First-principles data

1. crystalline InGaZnO4 (R3m) containing 7.7×10²⁰ cm⁻³ of substitutional Ce on 6.25% of the Ga positions, crystal with Ga and Zn in separate layers, periodic array of neutral dopants, at the undoped r2SCAN lattice, site symmetry 3m: DFT-r2SCAN (remark: not checked against measurements) mean nearest-neighbor distance of Ce 2.198 Å, shortest nearest-neighbor distance of Ce 2.184 Å, longest nearest-neighbor distance of Ce 2.220 Å, displacement of Ce from the lattice site 0.08 Å, magnetic moment per dopant 0.71 μB, mean nearest-neighbor distance of the replaced atom in the undoped host 1.932 Å